Computed values

GeSi2C2Sn (P3m1), neutral missing Si atom (VSi) (4-fold site), vs. pure elements, 24 atoms/cell | r²SCAN | defect formation energy: 1.40 eV
(001)-oriented Fe3Ni2 surface (Immm), 6.6 Å slab | PBEsol | surface energy: 2.55 J/m2
zinc silicon nitride (ZnSiN2) (R3m), -1.2% biaxial strain in the (0001) plane, indexed on the ordered cell | PBEsol | lattice constant a: 3.022 Å | lattice constant c: 15.59 Å
Ni3Pd (Pmmn) | MEAM (force field) | volume: 12.1 Å³/atom
rock-salt hafnium mononitride (Fm-3m), Ta dopant on a Hf site (TaHf), 1 out of 16 | MACE-MPA-0 (machine-learned potential) | substitution energy: 1.72 eV
CdHgZn2P2BrCl (Cm) | LDA | mean electron mass: 0.16 m_e
(100)-oriented Si3C2Ge surface (I-4m2), 6.5 Å slab | LDA | theoretical band gap: 0.00 eV
Ti2GeSi3 (C2) | PBEsol | density of states within about 0.2 eV of the Fermi level: 0.362 states/eV per atom
RuNiSi2 (P21) | PBEsol | volume: 12.0 Å³/atom
τ-Ni23B6, Pd dopant on a Ni site (PdNi) (next to 4 Ni), 1 out of 23 | PBE | substitution energy: -0.18 eV
LiTi2O4 (I41/amd) | GFN1-xTB (tight binding) | density of states within about 0.4 eV of the Fermi level: 0.502 states/eV per atom
TaNbGa6 (C2/m) | PET-MAD-S 1.6 (machine-learned potential) | energy of formation: -0.28 eV/atom
Sr2SbVO6 (Amm2) | r²SCAN | density of states within about 0.4 eV of the Fermi level: 0.170 states/eV per atom | spin polarisation near the Fermi level: 75.19 % | largest spin moment on one atom: 0.526 μB
yttrium orthoniobate (YNbO4) (P21), La dopant on an Y site (LaY), 1 out of 4 | MACE-MPA-0 (machine-learned potential) | substitution energy: 0.37 eV
(101)-oriented PdPb2 surface (I4/mcm), 4.4 Å slab | r²SCAN | density of states within about 0.2 eV of the Fermi level: 0.431 states/eV per atom
IrNiAs (P4/nmm) | revPBE (remark: doubtful: the average over energy may be far from the value at the Fermi level itself, and can even change the other way) | density of states within about 0.4 eV of the Fermi level: 0.251 states/eV per atom